First-principles data

Within r2SCAN+rVV10, TaNi2(110) on a hexagonal silicon nitride (0001) substrate is found to have a shortest distance across of 1.96 Å and an interface dipole of -0.29 eV.
monolayer BiOI on In(101) was studied in r2SCAN+rVV10 with HSE06 band edges (remark: this method failed a lab check: a barrier's change between two contacts, against spectra), where its hole barrier equals 2.468 eV.
Within HSE06 with spin–orbit coupling, the InGaAs (In fraction 0.3125)/InGaP (In fraction 0.8125) heterojunction, coherently strained to (110)-oriented In0.8125Ga0.1875P is found to have an electron barrier from the first layer into the second of 0.286 eV, a hole barrier from the first layer into the second of 0.474 eV, a calculated first layer's gap of 0.764 eV and a calculated second layer's gap of 1.524 eV.
Within r²SCAN, a ScGa/Ga2AsSb(001) Schottky junction is found to have an interface energy of 0.41 J/m².
the largely disordered Ti3Ni–a-HfO2 interface was studied in r2SCAN with HSE06 band edges (remark: a learned potential made the glass; doubtful), where its hole barrier equals 4.338 eV.
Within r2SCAN+rVV10, selenium(10-10) on a bismuth oxyfluoride (001) substrate is found to have a work of separation of 0.30 J/m², a shortest distance across of 2.83 Å and an interface dipole of -0.16 eV.
As in place of N at the interface of Al0.25Ga0.75N on GaN(0001) (2.85×10¹⁴ per cm²) was studied in r²SCAN, where its segregation energy (from the interior of GaN) equals -0.02 eV, its segregation energy (from the interior of Al0.25Ga0.75N) equals -0.37 eV, its partition energy (inside Al0.25Ga0.75N less inside GaN) equals 0.35 eV and its shift of the band offsets (Al0.25Ga0.75N less GaN) equals -0.20 eV.
1L-hafnium nitride iodide/1L-platinum diselenide was studied in r2SCAN+rVV10 with HSE06 band edges, where its electron barrier from the lower sheet into the upper equals 0.183 eV.
lithium niobate (11-20) with a Zr2Ni(101) overlayer was studied in r2SCAN+rVV10 with HSE06 band edges (remark: this method failed a lab check: a barrier's change between two metals on one substrate), where its electron barrier equals 0.64 eV and its hole barrier equals 4.40 eV.
Within r²SCAN, largely disordered Mg3Mo on amorphous HfO2 with 4.5 O/nm² between them (remark: a learned potential made the glass) is found to have a work function of the parted electrode of 3.613 eV.
Within r2SCAN with HSE06 band edges, a HfW2/c-BN(110) Schottky junction (remark: this method failed its lab check) is found to have an electron barrier of 3.36 eV and a hole barrier of 2.42 eV.
Within r2SCAN+rVV10, copper dialuminide (110) on a rubidium hydride (100) substrate (remark: this method failed a lab check: work of separation) is found to have a work of separation of 0.79 J/m².